Calculated properties

formula, space group, system, functional, remark, log10 of the solubility in Br atoms per host atom (100 °C), log10 of the solubility in Br atoms per host atom (400 °C), log10 of the solubility in Br atoms per host atom (800 °C)
Ni, Fm-3m, "vacancy-trapped bromine, ferromagnetic, equilibrium vacancy concentration, HBr and H2 at 1 bar each, assuming no compound formation", PBEsol on rescaled RPBE geometries, not checked against measurements, -40.6, -24.3, -16.7